{"formula": "thermal ALD of TiSi2 on Si/Ti-terminated C54-TiSi2(131) (axes a < b < c) from Ti(N(CH3)2)3Cp, then SiH4, then H2", "case": "doses: 10 Pa for 2 s then 100 Pa for 10 s then 100 Pa for 10 s, with 5 s purges", "xc": "a mean-field microkinetic model on r2SCAN+rVV10//rev-vdW-DF2 (worse than guessing on published processes)", "remark": "this model missed its lab check; the precursor already loosens a ligand as it lands; the model has no sink for the precursor's carbon, so any that stays limits growth; saturation is unsure, as dense layers rebuild the surface; no growth of TiSi2, with solid Si3N4 favoured; that may be false, as this functional puts deposition too far uphill; not yet steady", "net growth per cycle (GPC) of Si at 300 °C [atoms/nm²]": 0.021, "net growth per cycle (GPC) of Ti at 300 °C [atoms/nm²]": 0.010, "net growth per cycle (GPC) of Si at 400 °C [atoms/nm²]": 0.048, "net growth per cycle (GPC) of Ti at 400 °C [atoms/nm²]": 0.024}